Simulation summary

When tetragonal Cs₂AuH₅ (I4mm) is calculated with HSE06 hybrid DFT, the a is 6.309 Å, the cell length c is 9.457 Å, the theoretical density is 4.127 g/cm^3, the average nearest-neighbor distance is 2.058 Å and the separation of the closest pair of atoms is 1.636 Å.